Calculated properties

Crystal  System  Functional  Remark  Result
bare, unpassivated (-111) surface of the monoclinic polymorph of HfO<sub>2</sub>  Si atom (bonded to 2 H and N, and to O of the surface) of intact adsorbed trisilylamine, adsorption density 0.76 nm⁻²  r²SCAN on r²SCAN+rVV10 geometries  at best metastable, as a reacted form is lower  Bader effective charge of silicon in the ground state 2.86 e; Q<sub>Bader</sub> of Si (final state, incl. core-hole charge) 2.27 e; core-hole-induced increase in the adsorbate's Bader electron count (overestimates CT) 0.56
Si(100)-(2×1):F with F–Si–Si–F dimers  surface Si atom (bonded to 3 Si, and to N of the adsorbate; 1.4 Å below the adsorbate-free surface's top heavy atom) beside reacted HfCp(NMe2)3 (split into C9H17FHfN2 (with F from the slab, with no bond to the surface) and C2H6N (on Si)), adsorption density 0.85 nm⁻²  r²SCAN on r²SCAN+rVV10 geometries  other products may be lower  Bader effective charge of silicon in the ground state 1.05 e
bare (0001) β-Si<sub>3</sub>N<sub>4</sub>  surface Si atom (bonded to 3 N, and to N of the adsorbate; 0.2 Å below the adsorbate-free surface's top heavy atom; Si-N 1.73 to 1.76 Å, Si-adsorbate N 1.81 Å) beside intact adsorbed SiH2(NEt2)2, adsorption density 0.67 nm⁻²  r²SCAN on r²SCAN+rVV10 geometries  the surface is metastable, as it has a lower form; partly dissociated, with a bond stretched by over 18%; at best metastable, as a reacted form is lower  Bader effective charge of silicon in the ground state 3.05 e; Q<sub>Bader</sub> of Si (final state, incl. core-hole charge) 2.92 e